DFT results

| Formula | Case | Functional | Remark | Result |
|---|---|---|---|---|
| Pca21-phase HfO₂ with Mo on 12.5% and vacancies on 6.25% of the cation sites, the vacancies compensating the dopant charge | stress-free, one quasi-random Hf26Mo4O64 cell, uniform polarization reversal through the tetragonal structure | r²SCAN+rVV10 | the tetragonal structure is distorted | volume per cation site (at the transition state) 33.23 Å³; calculated band gap (at the transition state) 2.1 eV |
| vacant O site in low-density amorphous InGaZnO₄ (mass density 5.53 g/cm³) | mean over samples | HSE06 (relaxed in HSE06) + transition-state theory with r²SCAN prefactors | a learned potential made the glass; not checked against measurements | activation energy of the defect's diffusivity (charge +2, 100 to 400 °C) 1.40 eV |
| bare NiSi(010), in the setting Pnma, whose b is the shortest axis | surface Si atom (bonded to 4 Ni and Si, and to N of the adsorbate; 0.1 Å above the adsorbate-free surface's top heavy atom) beside adsorbed atomic N, coverage 0.89 per nm² | r²SCAN ΔSCF on r²SCAN+rVV10 geometries | its lab check passed, but had no case like this; the thin slab distorts; the surface is metastable, as it has a lower form | core-level Si 2p3/2 binding energy (from the Fermi level, calibrated to one measured line) 99.64 eV; core-level Si 2p3/2 binding-energy shift (relative to the substrate's own line) 0.08 eV; initial-state part of the Si 2p3/2 shift (relative to the substrate's own line) -0.05 eV; final-state (screening) part of the Si 2p3/2 shift (relative to the substrate's own line) 0.13 eV |
| amorphous Si₃N₄, surface groups: 4.3 NH₂/nm² + 4.3 NH/nm² | reaction N-H* + SiMe2(NMe2)2 → N-SiMe2(NMe2)* + HNMe2 (SiMe2(NMe2)2 = bis(dimethylamino)dimethylsilane), 1.16 nm² cell | HSE06-D3(BJ)//r²SCAN+rVV10 | r2SCAN+rVV10 missed its lab check on barriers; its edge-sharing tetrahedra may be unusually reactive; one patch of a glass that a learned potential made; the slab has a lower form | activation barrier (from the adsorbed state) 1.43 eV; transition-state energy (relative to the separated reactants) 0.61 eV |
| SiO₂ on a Si(001) substrate (model #2) | Si dangling bond (backed by three Si, a centre of the Pb family) near the interface, 1.2 Å into the Si from interface 2, total charge 0, reaction: Si-H + H2O → Si-OH + H2 | HSE06 | one path at one site in one model; not checked against measurements | energy of the initial state relative to the neutral passivated site alone and H2O in the gas 0.54 eV; energy of the final state relative to the neutral passivated site alone and H2O in the gas 0.32 eV |
| reaction CuO(hfac)* → Cu(hfac)* + O* on Cu(111) | hfac: hexafluoroacetylacetonate | RPBE//rev-vdW-DF2 | - | activation barrier from the adsorbed reactant 0.19 eV |
| amorphous Al3O3N | one H2O molecule, at one cell's lowest site, centred 2 Å from the nearest atom of the undisturbed glass, closest contact H to O 1.42 Å | r²SCAN+rVV10 | not checked against measurements; a learned potential made the glass; bonds of the glass change; for the intact gas, which may also react with the glass | solution energy (from the free gas, negative if bound) -0.47 eV; zero-point correction to the solution energy 0.13 eV |
| amorphous indium gallium zinc oxide (In:Ga:Zn = 1:2:1 in atomic ratio) with interstitial chlorine | at a site where it rests at charge -1 as a chloride ion, with Cl bonded to Zn at 2.28 Å, In at 2.94 Å, Fermi level at the conduction band minimum, against ½Cl2 | HSE06 (relaxed in HSE06) | a learned potential made the glass; not checked against measurements; one site in one model; includes a lasting rearrangement of the glass | formation energy (charge -1) -0.94 eV |